First-principles data

compound & symmetry & functional & net magnetization [μ_B/atom] \\
\hline
NaTl2PO4 & P21/m & r2SCAN & 0.00 \\
YAg & Cmcm & r2SCAN+rVV10 & 0.00 \\
Hf2BBi & P63/mmc & r2SCAN & 0.00 \\
AgSbP2Se6 & R3 & r2SCAN+rVV10 & 0.00 \\
La2BCN & I4mm & r2SCAN+rVV10 & 0.00 \\
Th-Bi compound ThBi2 & P4/nmm & r2SCAN+rVV10 & 0.00 \\
RhSbTe & Pmn21 & r2SCAN & 0.00 \\
Ta-Os-Zn compound TaOs2Zn & Fm-3m & r2SCAN & 0.00 \\
BaCoGe2O6 & Pmmm & r2SCAN+U & 0.00 \\
CsSrH3 (cesium strontium hydride) & Pm-3m & r2SCAN & 0.00 \\
CdBrF & P4/nmm & r2SCAN & 0.00 \\
GeSiON2 & Cm & r2SCAN & 0.00 \\
NaBiTi2O6 & R3 & r2SCAN+rVV10 & 0.00 \\
Li3Ti4(N3)N6 & C2/m & r2SCAN+D4 & 0.00 \\
BeS2 (beryllium sulfide) & Pa-3 & r2SCAN & 0.00 \\
YSiH & Pnma & r2SCAN & 0.00 \\